According to r²SCAN, W at the Σ9 (114)[1-10] symmetric tilt grain boundary in fcc Rh (0.82 solute atoms per nm²) (remark: this method missed its lab check) has a most negative segregation energy among the sites, from the most stable site in bulk Rh (negative = attractive) of -0.18 eV.